Simulation summary

## amorphous InGaZnO4, Ga atom (bonded to 4 O and 1 H; to 5 O without the defect; 1.83 Å from the defect) at an O vacancy holding one H (charge +1; as H on metal; the missing O was bonded to 1 In, 1 Ga and 1 Zn; nearest metals Zn at 1.9 Å, Ga at 2.0 Å, In at 2.2 Å, Ga at 2.6 Å and Ga at 2.9 Å)
r²SCAN results
remark: not checked against measurements; a learned potential made the glass; without the cell's charged background, about 0.2 eV higher per unit of positive charge; with the core hole its sign may differ
Ga 1s binding energy shift in the initial-state approximation, relative to the Ga mean in the pristine film: 0.42 eV
initial-state Ga 1s core-level binding energy shift relative to the same atom in the defect-free structure: 0.42 eV